Al<sub>2</sub>TeSe (R3m), free-standing 2D crystal, 3 layers by r2SCAN+rVV10 -> hole effective mass (harmonic mean over directions) 2.652 m_0
Al<sub>4</sub>SbAs<sub>2</sub>P (P-42m) by r2SCAN -> hole effective mass (harmonic mean over directions) 0.263 m_0, modulus of rigidity (Hill average) 42.64 GPa, Hill-averaged Young's modulus 107.1 GPa, Γ-point frequency of the computational cell's topmost phonon branch 401.1 cm-1
SnSiC<sub>2</sub> (I-42d) by PBE -> hole effective mass (harmonic mean over directions) 0.403 m_0, modulus of rigidity (Hill average) 126.5 GPa, Hill-averaged Young's modulus 302.3 GPa, elastic tensor component C<sub>11</sub> 283.2 GPa, elastic tensor component C<sub>12</sub> 103.1 GPa
Zn<sub>3</sub>NiTiSiO<sub>8</sub> (R3m) by PBEsol -> hole effective mass (harmonic mean over directions) 1.852 m_0, modulus of rigidity (Hill average) 63.69 GPa, Hill-averaged Young's modulus 172.1 GPa, Γ-point frequency of the computational cell's topmost phonon branch 770.9 cm-1, maximum site-projected spin moment 1.514 μB, alloy formation enthalpy from the F-43m parent compounds Ni<sub>4</sub>TiSiO<sub>8</sub> and Zn<sub>4</sub>TiSiO<sub>8</sub> 0.664 meV atom⁻¹
AlInS<sub>3</sub> (R3c) by PBEsol -> hole effective mass (harmonic mean over directions) 0.652 m_0, modulus of rigidity (Hill average) 39.38 GPa, Hill-averaged Young's modulus 102.8 GPa, Γ-point frequency of the computational cell's topmost phonon branch 366.2 cm-1, alloy formation enthalpy from the R-3c parent compounds Al<sub>2</sub>S<sub>3</sub> and In<sub>2</sub>S<sub>3</sub> 23.15 meV atom⁻¹, ν (Hill average) 0.306
La3Y3Nb2O14 (Pm) by PBEsol -> hole effective mass (harmonic mean over directions) 1.873 m_0
Mo<sub>2</sub>S<sub>3</sub>Se (P2/m), free-standing 2D crystal, 1 layer by r2SCAN -> hole effective mass (harmonic mean over directions) 0.593 m_0
La3ScO6 (R3) by PBE (remark: doubtful) -> hole effective mass (harmonic mean over directions) 2.338 m_0
SnGe<sub>2</sub>Si<sub>9</sub> (Cm) by r2SCAN -> hole effective mass (harmonic mean over directions) 0.198 m_0
MoSeTe (P-3m1), free-standing 2D crystal, 2 layers by PBE+D3(BJ) -> hole effective mass (harmonic mean over directions) 0.763 m_0
AgNaTiO<sub>3</sub> (C2/c) by PBEsol -> hole effective mass (harmonic mean over directions) 1.815 m_0
Hf<sub>2</sub>GeSiO<sub>8</sub> (C2/m) by RPBE -> hole effective mass (harmonic mean over directions) 1.851 m_0
WMoSe<sub>3</sub>Te (Pmn2<sub>1</sub>), free-standing 2D crystal, 2 layers by PBE+D3(BJ) (remark: doubtful) -> hole effective mass (harmonic mean over directions) 0.612 m_0
MgAl<sub>2</sub>S<sub>4</sub> (R-3m) by r2SCAN+D4 -> hole effective mass (harmonic mean over directions) 0.953 m_0
K<sub>3</sub>NaGa<sub>6</sub> (I4mm) by PBE -> hole effective mass (harmonic mean over directions) 0.558 m_0
PbSe, sheet by PBEsol -> hole effective mass (harmonic mean over directions) 0.112 m_0